Simulation summary

| compound | case | functional | remark | result |
|---|---|---|---|---|
| 4H-SiC | P atom occupying a Si lattice site complexed with a N atom occupying a C lattice site, 4H polytype, charge 0, Cs symmetry, local vibrational mode: the 3rd highest of 3, mostly of atoms other than the defect's P and N, in a phonon gap | DFT (r2SCAN) | its lab check passed, but had no case like this | harmonic wavenumber 678 cm-1 |
| zinc-blende-phase AlN alloyed with As on 4.17% of the anion sublattice | stress-free, Al48N46As2 cell | r2SCAN+rVV10 | not checked against measurements | energy relative to the wurtzite phase 55.4 meV per formula unit |
| the gas-phase ligand exchange Si(CH2CH3)2(CH3)2 + Zn(C2H5)2 → Si(CH2CH3)3(CH3) + Zn(C2H5)(CH3) | - | transition-state theory with Eckart tunneling on ωB97M-V//ωB97X-D3(BJ) | not checked against measurements | log10 of the reaction probability per collision (100 °C, high-pressure limit) -37.5; log10 of the reaction probability per collision (200 °C, high-pressure limit) -31.1; log10 of the reaction probability per collision (300 °C, high-pressure limit) -27.0; log10 of the reaction probability per collision (400 °C, high-pressure limit) -24.0 |
| elementary step CH3OH* → CH2OH* + H* on the Ir(111) surface precovered by 2.5 Me-amd nm⁻² | 1.61 nm² cell, Me-amd: N,N'-dimethylacetamidinate | r2SCAN+rVV10//rev-vdW-DF2 | the same calculation in rev-vdW-DF2 missed its lab check on clean surfaces' barriers; it binds differently on the clean surface; the clean surface's cell may differ in width | energy of the transition state less that on the clean surface, both relative to the gas 0.11 eV |
| W incorporated on an interfacial Al lattice site in a commensurate Al3Sc(111)/Ru(0001) heterostructure | one solute atom per 0.87 nm², matched at 3:13 surface cells, rotated by 16.1°, Ru strained by 2.7% and 2.7% | DFT-PBEsol | not checked against measurements; an idealized interface, with no sites tried inside the Ru | segregation energy from a substitutional site in bulk Al3Sc (negative if bound) (most stable site) -0.16 eV |
| gaseous PtCp2 | name: bis(cyclopentadienyl)platinum | binary-encounter-Bethe (BEB) theory on Hartree-Fock orbitals with an ωB97M-V threshold | not checked against measurements | total electron-impact ionization cross section at 8 eV 0.322 Å²; total electron-impact ionization cross section at 10 eV 1.48 Å²; total electron-impact ionization cross section at 12 eV 3.03 Å²; total electron-impact ionization cross section at 15 eV 5.89 Å²; total electron-impact ionization cross section at 20 eV 11.6 Å²; total electron-impact ionization cross section at 30 eV 20.0 Å² |
| transition state of sulfur in-diffusion at the aluminum-terminated Al3Ti(110) surface | 1.4 S atoms/nm², between its most stable site on the surface and that 2.15 to 5 Å deep | rev-vdW-DF2 | the saddle leads to a state with a displaced host atom | largest displacement of a host atom 0.83 Å; strain energy of the host lattice 2.78 eV |
| F-covered Ag(111) at a coverage of 4.6 F atoms/nm², starting from the clean surface | reaction HF(g) → F(surface) + 1/2 H2(g), 0.86 nm² cell | rev-vdW-DF2//r2SCAN+rVV10 | r2SCAN+rVV10 missed its lab check | mean reaction energy (from zero up to this coverage) 0.19 eV |